First-principles data

monoclinic WMoSiGe3 [Cm], +1% strain along the [100] axis, no transverse cell relaxation
functional: optB88-vdW
theoretical band gap E_g: 0.0 eV

rhombohedral KAgF6 [R-3m], pressure: 6 GPa
functional: DFT-LDA
cell volume per atom: 12 Å3/atom

tetragonal ScInAl2N4 [P-4m2], pressure: 15 GPa
functional: r2SCAN+rVV10
theoretical E_g (direct): 2.847 eV

monoclinic SrBi2O4 [C2/m], -2% [001] uniaxial strain
functional: HSE06+D3(BJ)
theoretical band gap E_g: 3.7 eV

orthorhombic Au3Ag [Pmm2], pressure: 3 GPa
functional: DFT (PBEsol)
min. optical phonon freq. at Γ (imag. as negative): 49.85 cm^-1

trigonal Ga4P2AsSb [P3m1]
functional: PET-OMat-S (machine-learned potential)
K_0: 59 GPa

trigonal In6NP4As [P3m1]
functional: DFT (PBEsol)
elastic stiffness constant C44: 26.45 GPa
VRH Poisson's ratio: 0.315
hardness (Vickers, empirical estimate): 4.384 GPa
longitudinal sound speed in the polycrystalline material: 4.552 km s⁻¹
polycrystalline shear wave velocity: 2.368 km s⁻¹
Debye characteristic temperature from elastic data: 273.1 K

monoclinic MgPbSn2Te4 [P2/m]
functional: r2SCAN meta-GGA
min. optical phonon freq. at Γ (imag. as negative): 13.12 cm^-1

orthorhombic TiNiGe [Pnma]
functional: r2SCAN meta-GGA
enthalpy of formation: -0.7 eV per atom

W3MoS2Se6 [P3m1], -0.75% biaxial strain in the (0001) plane
functional: rVV10
cell volume per atom: 20 Å3/atom

monoclinic Ti4As4TeSe3 [C2]
functional: r2SCAN meta-GGA
crystallographic density D_x: 6.362 g cm⁻³
average nearest-neighbour interatomic distance: 2.600 Å
unit-cell edge length a: 6.220 Å
cell length b: 12.38 Å
c: 6.222 Å
cell angle beta (conventional cell): 111.2 °

orthorhombic Sc4Se3SCl4 [Fmm2], ε_biax = -1% in the (001) plane
functional: HSE06+D3(BJ)
min. optical phonon freq. at Γ (imag. as negative): 82.63 cm^-1

MoSi2-type Au2Al [I4/mmm]
functional: mBEEF
average DOS within approximately ±0.2 eV of the Fermi level: 0.228 states/eV per atom
mean Fermi velocity ⟨v_F⟩: 11.98 10⁵ m/s

rhombohedral Ag3AuTeSe [R3], ε_biax = -0.8% in the (0001) plane
functional: PET-MAD-S 1.6 (machine-learned potential)
cell volume per atom: 24 Å3/atom

trigonal In3AlPAs3 [P3m1]
functional: HSE06 hybrid DFT
theoretical band gap E_g: 0.9 eV

LiAuF4 [I4/mcm]
functional: DFT-LDA
min. optical phonon freq. at Γ (imag. as negative): 52.47 cm^-1

tetragonal CaTiN2 [P4/nmm]
functional: HSE06 hybrid DFT
theoretical E_g (direct): 1.953 eV

K3InBr4 [I4/mmm], +3.6% biaxial strain in the (001) plane
functional: evGW@r2SCAN
theoretical E_g (direct): 5.128 eV

rhombohedral LuTlTe2 [R-3m]
functional: PET-OMAD-S (machine-learned potential)
cell volume per atom: 32 Å3/atom

tetragonal MgIn2GeN4 [I-42m], keeping the MgIn2SnN4 lattice
functional: HSE06 hybrid DFT
remark: without LO-TO splitting
top zone-centre optical mode: 644 cm^-1

rhombohedral Ti2V3Fe [R-3m]
functional: MACE-MPA-0 (machine-learned potential)
remark: doubtful: it relaxed to a cell whose proportions differ from the given one's by over 8%; without LO-TO splitting
top zone-centre optical mode: 212 cm^-1

L12 CrPd3 [Pm-3m]
functional: mBEEF
remark: not the ground state
theoretical band gap E_g: 0.0 eV

rhombohedral Pd3Cd [R-3m]
functional: optPBE-vdW
average DOS within approximately ±0.4 eV of the Fermi level: 0.902 states/eV per atom

trigonal LiLaS2 [P-3m1]
functional: SevenNet-0 (machine-learned potential)
remark: without LO-TO splitting
top zone-centre optical mode: 290 cm^-1

tetragonal TiSnO4 [I-4m2]
functional: DFT-LDA
cell volume per atom: 12 Å3/atom

cubic TiRu7 [Fm-3m]
functional: HSEsol
cell volume per atom: 13 Å3/atom

orthorhombic ZrTiVO [Immm]
functional: r2SCAN meta-GGA
K_0: 170 GPa

rhombohedral CsK2Cu3As2 [R-3m]
functional: PET-OMat-S (machine-learned potential)
cell volume per atom: 27 Å3/atom

PdIn [Pm-3m], +2% biaxial strain in the (111) plane
functional: DFT (PBEsol)
cell volume per atom: 18 Å3/atom

rhombohedral Lu2In2GaN5 [R-3m]
functional: DFT (PBEsol)
remark: without LO-TO splitting
top zone-centre optical mode: 584 cm^-1

tetragonal Li6BiSb [P4/mmm], periodic 1/1 multilayer
functional: r2SCAN meta-GGA
cell volume per atom: 18 Å3/atom

monoclinic Sr2ThLi2S5 [C2/m]
functional: MACE-MPA-0 (machine-learned potential)
enthalpy of formation: -1.9 eV per atom